Simulation summary

We ran r²SCAN shifted to the HSE06 gap on Li2ZnF4 (space group C2/m) and found that its onset of direct absorption at 1 per μm is 8.33 eV, its calculated onset above band gap is 0.70 eV, its onset of direct absorption at 10 per μm is 9.19 eV, its direct absorption at 589 nm is 0.00 per μm and its efficiency of an ideal solar cell 0.5 μm thick by direct absorption is 0.0 %.
We ran r²SCAN+rVV10 shifted to the HSE06 gap on triclinic C₁₃H₁₂AgN₃S₂ (space group P1̄, No. 2) and found that its onset of direct absorption at 1 per μm is 3.64 eV, its calculated onset above band gap is 0.17 eV, its onset of direct absorption at 10 per μm is 4.77 eV, its direct absorption at 589 nm is 0.00 per μm and its efficiency of an ideal solar cell 0.5 μm thick by direct absorption is 0.7 %.
When rhombohedral CaTi(BO₃)₂ (space group R3̄, No. 148) is calculated with r²SCAN shifted to the HSE06 gap, the onset of direct absorption at 1 per μm is 4.91 eV, the calculated onset above band gap is 0.01 eV, the onset of direct absorption at 10 per μm is 5.04 eV, the direct absorption at 589 nm is 0.00 per μm and the efficiency of an ideal solar cell 0.5 μm thick by direct absorption is 0.0 %.
We ran r²SCAN+rVV10 shifted to the HSE06 gap on monoclinic Tl₂BrF₃ (space group C2/m, No. 12) and found that its onset of direct absorption at 1 per μm is 2.84 eV, its calculated onset above band gap is 0.16 eV, its onset of direct absorption at 10 per μm is 3.56 eV, its direct absorption at 589 nm is 0.00 per μm and its efficiency of an ideal solar cell 0.5 μm thick by direct absorption is 6.0 %.
We ran r²SCAN+rVV10 shifted to the HSE06 gap on HgBr (space group I4/mmm) and found that its onset of direct absorption at 1 per μm is 3.42 eV, its calculated onset above band gap is 0.68 eV, its onset of direct absorption at 10 per μm is 3.46 eV, its direct absorption at 589 nm is 0.00 per μm and its efficiency of an ideal solar cell 0.5 μm thick by direct absorption is 1.2 %.
When monoclinic Sr₂CaPbS₄ (space group P2/m, No. 10) is calculated with r²SCAN shifted to the HSE06 gap + spin-orbit coupling, the onset of direct absorption at 1 per μm is 2.93 eV, the calculated onset above band gap is 0.05 eV, the onset of direct absorption at 10 per μm is 3.42 eV, the direct absorption at 589 nm is 0.00 per μm and the efficiency of an ideal solar cell 0.5 μm thick by direct absorption is 5.4 %.
When monoclinic C₃H₁₅Cl₃MnNO₃P (space group P2₁, No. 4) is calculated with r²SCAN+rVV10 shifted to the HSE06 gap, the onset of direct absorption at 1 per μm is 6.27 eV, the calculated onset above band gap is 0.92 eV, the onset of direct absorption at 10 per μm is 7.43 eV, the direct absorption at 589 nm is 0.00 per μm and the efficiency of an ideal solar cell 0.5 μm thick by direct absorption is 0.0 %.
When Au2(SeO3)2(SeO4) (space group Cmc21) is calculated with r²SCAN+rVV10 shifted to the HSE06 gap, the onset of direct absorption at 1 per μm is 3.23 eV, the calculated onset above band gap is 0.56 eV, the onset of direct absorption at 10 per μm is 3.97 eV, the direct absorption at 589 nm is 0.00 per μm and the efficiency of an ideal solar cell 0.5 μm thick by direct absorption is 3.1 %.
We ran r²SCAN+rVV10 shifted to the HSE06 gap on trigonal TmCdInCl₆ (space group P3̄1c, No. 163) (remark: 4f levels left out) and found that its onset of direct absorption at 1 per μm is 3.98 eV, its calculated onset above band gap is 0.16 eV, its onset of direct absorption at 10 per μm is 4.43 eV, its direct absorption at 589 nm is 0.00 per μm and its efficiency of an ideal solar cell 0.5 μm thick by direct absorption is 0.1 %.
When triclinic BaGa₂SiS₆ (space group P1, No. 1) is calculated with r²SCAN shifted to the HSE06 gap, the onset of direct absorption at 1 per μm is 4.31 eV, the calculated onset above band gap is 0.47 eV, the onset of direct absorption at 10 per μm is 4.57 eV, the direct absorption at 589 nm is 0.00 per μm and the efficiency of an ideal solar cell 0.5 μm thick by direct absorption is 0.0 %.
When ZnMnTeO6 (space group P-31c) is calculated with r²SCAN+U shifted to the HSE06 gap, the onset of direct absorption at 1 per μm is 4.02 eV, the calculated onset above band gap is 0.21 eV, the onset of direct absorption at 10 per μm is 4.21 eV, the direct absorption at 589 nm is 0.00 per μm and the efficiency of an ideal solar cell 0.5 μm thick by direct absorption is 0.0 %.
When rhombohedral BiCr₃(BO₃)₄ (space group R32, No. 155) is calculated with r²SCAN+U shifted to the HSE06 gap, the onset of direct absorption at 1 per μm is 4.63 eV, the calculated onset above band gap is 0.31 eV, the onset of direct absorption at 10 per μm is 4.83 eV, the direct absorption at 589 nm is 0.00 per μm and the efficiency of an ideal solar cell 0.5 μm thick by direct absorption is 0.0 %.
When orthorhombic Ca₂VN₃ (space group Cmc2₁, No. 36) is calculated with r²SCAN shifted to the HSE06 gap, the onset of direct absorption at 1 per μm is 3.11 eV, the calculated onset above band gap is 0.17 eV, the onset of direct absorption at 10 per μm is 3.50 eV, the direct absorption at 589 nm is 0.00 per μm and the efficiency of an ideal solar cell 0.5 μm thick by direct absorption is 3.1 %.
We ran r²SCAN shifted to the HSE06 gap on Na2Li2P2S6 (space group C2/m) and found that its onset of direct absorption at 1 per μm is 4.27 eV, its calculated onset above band gap is 0.58 eV, its onset of direct absorption at 10 per μm is 4.57 eV, its direct absorption at 589 nm is 0.00 per μm and its efficiency of an ideal solar cell 0.5 μm thick by direct absorption is 0.0 %.
We ran r²SCAN shifted to the HSE06 gap on orthorhombic CaCuF₄ (space group Cmc2₁, No. 36) and found that its onset of direct absorption at 1 per μm is 4.81 eV, its calculated onset above band gap is 0.01 eV, its onset of direct absorption at 10 per μm is 4.84 eV, its direct absorption at 589 nm is 0.00 per μm and its efficiency of an ideal solar cell 0.5 μm thick by direct absorption is 0.0 %.
When tetragonal K₂MgH₂F₂ (space group I4/mmm, No. 139) is calculated with r²SCAN shifted to the HSE06 gap, the onset of direct absorption at 1 per μm is 6.71 eV, the calculated onset above band gap is 2.07 eV, the onset of direct absorption at 10 per μm is 7.08 eV, the direct absorption at 589 nm is 0.00 per μm and the efficiency of an ideal solar cell 0.5 μm thick by direct absorption is 0.0 %.